{"compound": "ZrBr2I2", "space_group": "C2/c", "method": "rev-vdW-DF2", "ΔHf [eV atom⁻¹]": -1.48}
{"compound": "CaCu2Si", "space_group": "R-3m", "system": "(10-10) surface, 7.1 Å film", "method": "r2SCAN+rVV10", "remark": "doubtful: it includes the strain energy of another functional's geometry", "surface energy γ [J m-2]": 1.56}
{"compound": "NbGeAs(100) surface", "space_group": "P4/nmm", "system": "5.3 Å thin film", "method": "DFT-LDA", "vacuum work function [eV]": 4.81}
{"compound": "Pt3NiO8", "space_group": "R-3m", "method": "rVV10", "elastic stiffness coefficient c33 [GPa]": 58.48, "elastic stiffness coefficient c44 [GPa]": 11.38, "Poisson's ratio νH in the Hill approximation": 0.280}
{"compound": "ordered BeZn0.5Cd0.5Si2P4", "space_group": "C2", "method": "r2SCAN meta-GGA", "V/N [Å3/atom]": 18.5}
{"compound": "Bi2Te3-type In2Te3", "system": "substitutional scandium impurity at the indium site, 1/14 substitution", "method": "HSE06 hybrid DFT", "remark": "doubtful: it includes the strain energy of another functional's geometry", "ΔE_sub [eV]": -2.53}
{"compound": "InBPAs", "space_group": "Pmm2", "system": "neutral P-on-B antisite, 32-atom cell, from the pure elements", "method": "PET-OMat-S (machine-learned potential)", "formation enthalpy [eV]": 0.79}
{"compound": "Sr3In4O9", "space_group": "R32", "method": "DFT (PBEsol)", "V/N [Å3/atom]": 14.6}
{"compound": "SrAl6", "space_group": "P4/mmm", "method": "HSE06 hybrid DFT", "DOS near EF (about ±0.4 eV) [states/eV per atom]": 0.238}
{"compound": "Rb4HCl2Br", "space_group": "P2/m", "system": "neutral Rb vacancy (next to 2 Br, 3 Cl and 1 H), 32-atom cell", "method": "r2SCAN meta-GGA", "remark": "doubtful", "largest atomic spin magnetic moment [μB]": 0.381}
{"compound": "Y3Al(111) surface", "space_group": "Pm-3m", "system": "10.9 Å thin film", "method": "HSE12s", "calculated band gap Eg [eV]": 0.00}
{"compound": "BaCaAg2Zn2", "space_group": "C2/m", "system": "Mg substituting for Ca, 1 in 4", "method": "vdW-DF-C09", "DOS near EF (about ±0.4 eV) [states/eV per atom]": 0.574}